DFT results

compound, system, functional, remark, result
gaseous Mo(O)H2, name: dihydridooxomolybdenum, CCSD(T)//ωB97X-D3(BJ), not checked against measurements, ionisation energy (vertical) 9.46 eV; AIE 8.23 eV; EA_vert 1.31 eV
substitutional germanium impurity on a host site 0.8 Å below the stepped (10-15) face of ruthenium, -, rev-vdW-DF2, -, z(Ge) − z(top atoms of clean surface) -0.57 angstrom; off-center displacement of Ge 0.26 angstrom; distance from the germanium atom to its nearest ruthenium neighbor 2.65 angstrom; Bader charge on Ge 0.16 e; greatest distance moved by a host atom 0.07 angstrom